Computed values

Crystal & Symmetry & Method & Shear modulus G [GPa] & E-modulus [GPa] \\
\hline
orthorhombic BaHfSe$_{3}$ & Pnma, #62 & r2SCAN+rVV10 & 33 & 86 \\
hexagonal EuAlSi & P$\bar{6}$m2, #187 & r2SCAN meta-GGA & 50 & 118 \\